{"formula": "rutile SnO2", "sg": "P4_2/mnm, tetragonal", "case": "Mo atom occupying a Sn lattice site, charge +1, spin 1/2, about D2h symmetry, nucleus: O with 3 Sn at 2.06 Å, 3.61 Å from the atom with the most spin, mean of 4 alike", "xc": "HSE06", "¹⁷O isotropic hyperfine coupling constant [MHz]": -0.90, "electron–nuclear dipolar coupling constant T for ¹⁷O (A∥ = A_iso + 2T) [MHz]": 0.22, "¹⁷O nuclear quadrupole coupling e²Qq/h [MHz]": 6.70, "asymmetry of the EFG tensor": 0.09, "net spin within the atom's Voronoi cell [electrons]": 0.001}
{"formula": "cristobalite-like GeSe2", "sg": "I-42d, tetragonal", "case": "P interstitial", "xc": "r2SCAN+rVV10", "remark": "the guest may have taken a host atom's site", "minimum P–Se interatomic distance in charge state +1 [Å]": 2.25}